When PbCd2SiSb4 (I-42m) is calculated with DFT-r2SCAN, the density of states within about 0.2 eV of the Fermi energy is 0.206 states/eV per atom.
When cubic perovskite PuBaO3 is calculated with DFT-PBEsol, the magnetic moment is 0.8 μB per atom.
When CsHI2 (I4/mcm) (-0.5% [100] uniaxial strain) is calculated with r²SCAN+SOC, the average electron effective mass is 0.68 m₀.
We ran DFT (LDA) on ordered LiCNSe0.5S0.5 (P1) and found that its calculated Eg is 4.0 eV.